We ran r²SCAN on ZrNi4Ru in F-43m (remark: metallic, and in good metals electrons carry most of the heat) and found that its bulk-to-shear modulus ratio is 2.05, its speed of longitudinal sound waves is 5.97 km s⁻¹, its transverse elastic wave velocity vt is 3.25 km s⁻¹, its average sound speed v_avg is 3.62 km s⁻¹, its θD is 463 K and its lower limit of lattice thermal conductivity is 1.3 W/(m K).